gaseous TeMe(NEt2) (name: (diethylamido)(methyl)tellurium) was studied in binary-encounter-Bethe (BEB) theory on G0W0 levels//ωB97X-D3(BJ) (remark: not checked against measurements), where its electron energy at the peak of the ionization cross section equals 66 eV.
gaseous SnEt4 (name: tetraethyltin) was studied in binary-encounter-Bethe (BEB) theory on G0W0 levels//ωB97X-D3(BJ) (remark: not checked against measurements), where its electron energy at the peak of the ionization cross section equals 68 eV.
charge-compensated Na-doped tetragonal HfO2 (P42/nmc) with Na on 6.25% of cation sites and vacancies on 4.69% of O sites (stress-free, Hf30Na2O61 SQS supercell, one configuration) was studied in DFT (LDA) (remark: not checked against measurements; the tetragonal cell is distorted, and is tetragonal only on average), where its mean optical permittivity equals 4.96.
The Hf–vacancy complex (Hf(Al)–V(N)) in aluminum nitride (minimum-energy configuration at every charge state) was studied in DFT (r2SCAN) (remark: not checked against measurements), where its relaxation volume (charge 0) equals 5.7 Å³, its slope of the formation energy with tensile biaxial strain in the (001) plane (charge 0) equals -142 meV/%, its slope of the formation energy with tensile strain under uniaxial stress along [100] (charge 0, minimum over orientations) equals -89 meV/% and its slope of the formation energy with tensile strain under uniaxial stress along [100] (charge 0, maximum over orientations) equals -32 meV/%.
A Zn atom (bonded to 4 O; 2.88 Å from the defect) at an O vacancy (charge +2; the missing O was bonded to 3 Ga; nearest metals Ga at 2.3 Å, Ga at 2.4 Å, Ga at 2.7 Å, Zn at 2.9 Å and Ga at 3.1 Å) in amorphous gallium-zinc oxide (2:1 Ga:Zn) was studied in DFT (r2SCAN) (remark: not checked against measurements; a learned potential made the glass; includes a lasting rearrangement of the glass; without the cell's charged background, about 0.2 eV higher per unit of positive charge; with the core hole its sign may differ), where its initial-state Zn 1s binding-energy shift (relative to its element's mean in the defect-free film) equals -0.61 eV and its initial-state Zn 1s binding-energy shift (relative to the same atom without the defect) equals -0.02 eV.
An F atom (bonded to Si) of gaseous fluorotrimethylsilane (SiMe3F) (single molecule in vacuum) was studied in CCSD(T) with a fixed core hole on r2SCAN+rVV10 geometries, where its core-level F 1s binding-energy shift (relative to F bonded to H in gaseous HF) equals -2.29 eV.
Within PBEsol on rescaled r2SCAN geometries, a free-standing 0.66 nm thick (110) film of Os2Al3 (I4/mmm) (3 atomic layers) (remark: this method missed its lab check on elements' work functions) is found to have a work function of 4.87 eV.
The reaction NH2* → NH2(g) (desorption of a radical) at a surface C atom on otherwise H-covered diamond(110) (a neighbouring C bears H, 1.07 nm² cell) was studied in r2SCAN+rVV10 (remark: not checked against measurements), where its desorption energy equals 3.00 eV.
Within DFT (r2SCAN), Cr in an interstitial position (Cr(i)) in fluorite calcium fluoride (remark: a lower state may be missing) is found to have a unpaired electrons (charge +4) of 2, a unpaired electrons (charge +3) of 3, a unpaired electrons (charge +2) of 4, a unpaired electrons (charge +1) of 5, a unpaired electrons (charge -1) of 5 and a unpaired electrons (charge -3) of 3.
Within HSE06 on r2SCAN geometries, a recoiling W atom in tungsten diselenide (2H stacking, CN = 6 (Se), 150-atom cell, 0 K, cell parameters from r2SCAN+rVV10, launched in the [0.69 0.31 -1 -0.51] direction, 31° off the nearest bond, miss distance 1.3 Å from the Se atom 2.2 Å in front, one MD trajectory, 27.1 eV PKA) (remark: not checked against measurements) is found to have a potential energy over the perfect crystal's (at the trajectory's highest frame) of 20.93 eV.
The Ga–S complex (Ga(Si)–S(O)) in α-quartz silica (P3221) (minimum-energy configuration at every charge state) was studied in hybrid DFT (HSE06) (remark: depends on the cell's size; not checked against measurements), where its pressure coefficient of the transition level's height above the valence band (+1/0) equals 258 meV/GPa and its pressure coefficient of the transition level's depth below the conduction band (+1/0) equals -153 meV/GPa.
Within LAK with a full core hole on r2SCAN geometries, an O atom (neighbours Zn at 2.02 Å (which has 4 O), In at 2.05 Å (5 O), In at 2.12 Å (6 O)) in amorphous indium gallium zinc oxide with an atomic ratio of In:Ga:Zn = 10:1:1 (defect-free, melt-quenched sample 6, broadened by 1 eV, energy scale aligned to the experimental peak of ZnO) (remark: such values missed their lab check; a learned potential made the glass) is found to have an onset of the O K-edge absorption (where the cross-section reaches 0.25 Mb) of 531.16 eV, a centroid of the O K-edge absorption (over 528 to 548 eV) of 538.38 eV, a peak energy of the O K-edge absorption (1st of 3 peaks) of 532.9 eV, a peak energy of the O K-edge absorption (2nd of 3 peaks) of 536.8 eV and a peak energy of the O K-edge absorption (3rd of 3 peaks) of 540.4 eV.
Within HSE06 ΔSCF on r2SCAN+rVV10 geometries, a Si atom (bonded to 2 H and 2 N, and to O of the surface) of intact adsorbed SiH2(NEt2)2 on hydroxylated (-111) face of monoclinic-phase HfO2 bearing 2.3 terminal and 2.3 bridging OH groups per square nanometer (0.57 nm⁻² coverage) (remark: not checked against measurements) is found to have a core-level Si 2p3/2 binding-energy shift (relative to Si bonded to 2 H and 2 N in gaseous SiH2(NEt2)2) of -0.39 eV.
Within HSE06 on r2SCAN geometries, a Ga atom (bonded to 5 O; 3.87 Å from the defect) at an O vacancy holding one H (charge -1; as H on metal; the missing O was bonded to 3 In; nearest metals In at 1.7 Å, In at 1.8 Å, In at 2.2 Å, Zn at 3.1 Å and In at 3.2 Å) in amorphous InGaZnO4 (remark: such values missed their lab check; a learned potential made the glass; it may ionize in a larger cell; metals trap two of the electrons, and in HSE06 such forms are almost never as stable as charge +1) is found to have a quadrupole coupling C_Q of ⁷¹Ga of -28.6 MHz.
Zn_Co at the Si-terminated CoSi2(111)/β-Si3N4(0001) coincidence interface (on the most open Co position, 1 solute per 0.49 nm², 4:1 surface-cell ratio, 0° in-plane rotation, Si3N4 under -1.2% and -1.2% strain) was studied in DFT (r2SCAN) (remark: not checked against measurements; an idealized interface, with no sites tried inside the Si3N4; depends on the coverage, as the cell is narrow), where its segregation energy from a substitutional site in bulk CoSi2 (negative if bound) equals -0.87 eV.
Within RPBE ΔSCF on r2SCAN+rVV10 geometries, a Co atom (bonded to 4 C and Co) of intact adsorbed dicobalt hexacarbonyl tert-butylacetylene on clean NiSi(010) surface (indexed in Pnma with b as the shortest axis) (0.44 nm⁻² coverage) (remark: not checked against measurements; the thin slab distorts; the surface is metastable, as it has a lower form; partly dissociated, with a bond stretched by over 18%; a bond of the surface opens; less sure for a transition metal in a compound) is found to have a core-level Co 2p3/2 binding-energy shift (relative to Co bonded to 5 C and Co in gaseous CCTBA, after adding the adsorbate-free surface's work function) of -2.44 eV.